When the Zn_Cu defect (site 2 of 2) in Cu3VS2Te2 (Cmm2, #35) (1 out of 12) is calculated with r2SCAN, the lattice constant a is 7.850 Å, the lattice constant b is 8.283 Å, the lattice constant c is 5.607 Å, the mean distance from the doped site to its 6 nearest neighbours is 2.652 Å and the change in volume per atom is 1.428 %.
We ran HSE06 on a (001)-oriented surface of CuPtBiS3 (P212121, #19) (18.7 Å thin film) and found that its electron affinity is 3.97 eV.
When a sheet of CrAlSe3 (P21/m) (1 layer) is calculated with LDA, the magnetic moment is 0.60 μB/atom.
We ran r2SCAN+SOC on HfAg5 (P4/mmm, #123) and found that its volume is 17.9 Å³/atom.
We ran r2SCAN+SOC on a (110)-oriented surface of Ag4Zn5Al (P4/mmm, #123) (7.9 Å thin film) and found that its density of states within about 0.2 eV of the Fermi level is 0.312 states/eV per atom.
We ran r2SCAN on a neutral Rh vacancy in SrRh4Si3 (P4/mmm) (32-atom cell, from the pure elements) and found that its formation energy is 2.70 eV.
When a (010)-oriented surface of FeSbSe (P21/c, #14) (12.1 Å thin film) is calculated with LDA (remark: doubtful: it includes the strain energy of another functional's geometry), the surface energy is 1.24 J/m2.
We ran PBEsol on the neutral V_Mn defect (site 1 of 2) in MgMn2SnO6 (R3, #146) (simulation box of 40 atoms) and found that its net spin moment of the cell is 25 μB and its largest spin moment on one atom is 3.596 μB.
When delafossite CuAlO2 (R-3m, #166) is calculated with HSE06, the computed widest gap near the Fermi level is 3.478 eV and the computed gap between filled and empty levels is 3.478 eV.
When the Si_Al defect (next to 5 Al, 2 Rh and 2 Ti) in Ti2RhCuAl8 (P4/mmm, #123) (1 out of 16) is calculated with HSE06, the density of states within about 0.4 eV of the Fermi level is 0.334 states/eV per atom.
We ran r2SCAN on CV2 (P-3m1) and found that its density of states within about 0.4 eV of the Fermi level is 0.525 states/eV per atom.
We ran HISS on the S_Se defect (8-fold site) in Pd3Se2 (Cmcm, #63) (1 out of 12) and found that its density of states within about 0.4 eV of the Fermi level is 0.429 states/eV per atom.
When NbAu4 (I4/mmm, #139) is calculated with PET-OMat-S (machine-learned potential), the bulk modulus is 143 GPa.
When La5IrGa2 (Pbam, #55) is calculated with SevenNet-0 (machine-learned potential), the bulk modulus is 37 GPa.
We ran r2SCAN+rVV10 on the (001) surface of NaRhF6 (Fm-3m) (4.2 Å film) (remark: doubtful: it includes the strain energy of another functional's geometry) and found that its surface energy is 0.11 J/m2.
When a (11-20)-oriented slab of Ge4C (t_film ≈ 7 Å, surface ∥ parent {110}_cubic, outermost Ge → Si) is calculated with HSE06, the density of states within about 0.2 eV of the Fermi level is 0.291 states/eV per atom.
We ran r2SCAN on KBiSeTe (R3m, #160) and found that its electron effective mass is 0.18 m_e.
When CrB-type ZrAl is calculated with r2SCAN+SOC, the density of states within about 0.4 eV of the Fermi level is 0.719 states/eV per atom.
We ran optPBE-vdW on MnNi2Al3 (P4/mmm, #123) (remark: doubtful: it includes the strain energy of another functional's geometry) and found that its formation energy is -0.52 eV/atom.
When the (001) surface of Au6AgIn3 (P21/m) (10.1 Å film) is calculated with r2SCAN+SOC, the density of states within about 0.2 eV of the Fermi level is 0.309 states/eV per atom.
We ran PET-OMat-S (machine-learned potential) on MnCoFe2Pd6Ni6 (I4mm) and found that its transverse speed of sound in a polycrystal is 2.742 km/s and its elastic Debye temperature is 386.8 K.
We ran PBEsol on the W_Mo defect in Tl2MoO4 (C2, #5) (1 out of 4) (remark: doubtful: two programs disagree under PBEsol) and found that its substitution energy is -0.51 eV.
When the neutral Ni_Ti defect in TiNiCu4Al2 (Pmmm, #47) (simulation box of 32 atoms) is calculated with r2SCAN, the mean outward shift of the defect site's first shell of neighbours is -0.033 Å and the largest shift of a host atom is 0.182 Å.
When the Na_Hf defect in HfS3 (P21/m, #11) (1 out of 8) is calculated with vdW-DF-C09 (remark: doubtful: the moment doesn't fit the electron count, so bands are partly filled on this k-mesh), the net spin moment of the cell is 0.778 μB and the largest spin moment on one atom is 0.175 μB.